DFT results

| Crystal | Symmetry | Case | Method | Remark | VBM depth below vacuum [eV] |
|---|---|---|---|---|---|
| Cu₂O₃ (010) surface | Fdd2 | 8.9 Å thick film | r2SCAN+D3(BJ) | - | 6.89 |
| Ga2SeS | R3m | sheet, 4 layers | HSE06@PBE | doubtful | 5.32 |
| ordered In₀.₂Ga₀.₆Al₀.₂P (100) surface | Imm2 | 7.8 Å thick film | DFT (PBEsol) | - | 5.31 |
| AlIn₂Sb₃ (010) surface | Imm2 | 6.8 Å thick film | DFT (PBEsol) | - | 4.69 |
| LiH2N | - | sheet | DFT-LDA | - | 4.56 |
| ordered HfS₁.₅Se₀.₅ | P-3m1 | 2D slab, 2 ML | optB86b-vdW | - | 6.20 |
| MgC2 | P42/mnm | (100) surface, 7.8 Å film | DFT-LDA | - | 6.30 |
| PbSr₄S₅ (110) surface | I4/m | 20.0 Å thick film | OFR2 | - | 3.86 |